Computed values

mBEEF predicts that Pb substituting for Al in Cs2LiAlCl6 (space group Fm-3m) (1 in 4) has a net spin magnetic moment per cell of 0.997 μB and a max. atomic spin moment ms of 0.255 μB.

PBEsol predicts that ordered K2.5Li0.5Sb (space group R-3m, #166) (remark: doubtful) has a harmonic mean of the directional hole effective masses of 1.150 m0.

PET-OMat-S (machine-learned potential) gives the (001) PuPt surface (space group Cmcm, #63) (4.2 Å thick film) a surface energy per unit area of 1.09 J/m^2.

PBEsol+DMFT gives the (110) surface of CoPdNi2 (space group P4/mmm) (5.4 Å film) a largest paramagnetic-state d-shell local moment at long times of 1.800 μB and a largest unscreened (instantaneous) d-shell local moment of 1.939 μB.

r2SCAN predicts that neutral antisite titanium on the niobium sublattice in TiNbC (space group R-3m, #166) (cell size N_atoms = 24) has an electronic density of states near the Fermi level (within about 0.4 eV) of 0.637 states/eV per atom.

r2SCAN gives a neutral hydrogen interstitial in La2Zn3MnGe4 (space group P-4m2, #115) (cell size N_atoms = 30) a displacement d_max of the most displaced host atom of 0.194 Å.

HSE06 predicts that a (100) film of SrS3 (about 13 Å thick, with Te for the outermost S) has a theoretical bandgap of 1.99 eV.

HSE06 predicts that the (10-10) Ni7Cu2 surface (space group P-62m, #189) (17.6 Å thick film) (remark: doubtful: it includes the strain energy of another functional's geometry) has a surface energy per unit area of 1.38 J/m^2.

vdW-DF2 gives the (100) surface of HfCu4Zn4 (space group I4/mmm) (8.4 Å film) (remark: doubtful: it includes the strain energy of another functional's geometry) a surface energy per unit area of 0.83 J/m^2.

PBEsol predicts that TiBiSe2 (space group P-6m2, #187) has a bulk modulus of 66 GPa.

r2SCAN predicts that the (11-20) Li6NCl3 surface (space group P-3m1, #164) (7.2 Å thick film) has a surface energy per unit area of 0.49 J/m^2.

r2SCAN+D3(BJ)-ATM gives the (0001) TaRu3 surface (space group P63/mmc, #194) (8.7 Å thick film) (remark: doubtful) an electronic density of states near the Fermi level (within about 0.2 eV) of 0.905 states/eV per atom.

PBEsol gives a neutral Co interstitial in MoCo3Si5 (space group I-4m2) (36-atom cell) an electronic density of states near the Fermi level (within about 0.4 eV) of 0.265 states/eV per atom.

r2SCAN predicts that platinum replacing palladium in SrPdAg4 (space group P-6m2, #187) (1 in every 6 substituted) has an electronic density of states near the Fermi level (within about 0.4 eV) of 0.286 states/eV per atom.

HSE06 gives a neutral N-on-As antisite (site 2 of 3) in Ga8NAs7 (space group R3) (32-atom cell, from the pure elements) (remark: doubtful: it includes the strain energy of another functional's geometry) a formation energy E_f of 0.46 eV.

r2SCAN+D3(BJ)-ATM gives a neutral Ti vacancy (site 1 of 3) in Ti3GeO8 (space group P2) (24-atom cell, from the pure elements) (remark: doubtful: it includes the strain energy of another functional's geometry) a formation energy E_f of 16.25 eV.

WC predicts that Mg2RhAu (space group P4/mmm, #123) has an electronic density of states near the Fermi level (within about 0.2 eV) of 0.297 states/eV per atom and a mean magnitude of the group velocity on the Fermi surface of 6.464 10⁵ m/s.

PBEsol predicts that the (100) YZrAs surface (space group P4/nmm, #129) (8.1 Å thick film) has a theoretical bandgap of 0.00 eV.

WC gives the (110) MgTi2Mo surface (space group P4/mmm, #123) (9.1 Å thick film) an electronic density of states near the Fermi level (within about 0.2 eV) of 1.252 states/eV per atom.

r2SCAN predicts that the (100) RuCoNi surface (space group I4mm, #107) (10.2 Å thick film) has a surface energy per unit area of 2.39 J/m^2.

optPBE-vdW predicts that a neutral palladium vacancy in RaPdO2 (space group Cmcm, #63) (cell size N_atoms = 32) (remark: doubtful: the moment doesn't fit the electron count, so bands are partly filled on this k-mesh) has a net spin magnetic moment per cell of 1.258 μB and a max. atomic spin moment ms of 0.248 μB.

PBEsol gives the (100) CdZn2SSe2 surface (space group I-4m2, #119) (6.0 Å thick film) a surface energy per unit area of 0.43 J/m^2.

r2SCAN gives antimony replacing silicon (site 2 of 4) in Mo3Si4C7 (space group R3m, #160) (8.33% Sb-doped) an electronic density of states near the Fermi level (within about 0.4 eV) of 0.339 states/eV per atom.

r2SCAN gives silver replacing zinc in AuCu2Zn (space group Pmm2, #25) (1 in every 8 substituted) an electronic density of states near the Fermi level (within about 0.4 eV) of 0.277 states/eV per atom.

AM05 predicts that a neutral S interstitial in Sr3SSe2 (space group P-3m1) (24-atom cell, from the pure elements) (remark: doubtful: it includes the strain energy of another functional's geometry) has a formation energy E_f of 1.19 eV.

LDA gives a freestanding sheet of ZrTeS4 (space group C2/m, #12) (1 ML) a harmonic mean of the directional hole effective masses of 0.248 m0.

r2SCAN+SOC predicts that the (10-10) Ta4Nb5 surface (space group P-3m1, #164) (12.0 Å thick film) (remark: doubtful: it includes the strain energy of another functional's geometry) has a surface energy per unit area of 2.65 J/m^2.

AM05 predicts that Rb2Cd2SSe2 (space group C2/m, #12) (remark: doubtful) has a harmonic mean of the directional hole effective masses of 0.735 m0.

PBEsol predicts that a film with its surfaces parallel to the (001) planes of Pt2SnBi (~15 Å slab cut parallel to the {10-10} planes of the hexagonal parent structure) has a cell parameter a of 4.203 Å, a b of 5.487 Å, a ⟨dNN⟩ of 2.735 Å and a thickness d from the bottommost to the topmost atom of 13.25 Å.

HSE06 gives the (010) AuSn surface (space group Pnma, #62) (10.7 Å thick film) an electronic density of states near the Fermi level (within about 0.2 eV) of 0.353 states/eV per atom.

HSE06 predicts that ordered In0.2Ga0.8As0.8Sb0.2 (space group Cm, #8) has an E_f of -0.38 eV/atom.

PBEsol gives the (100) surface of AgCu2Al2 (space group P4/mbm) (7.1 Å film) an electronic density of states near the Fermi level (within about 0.2 eV) of 0.269 states/eV per atom.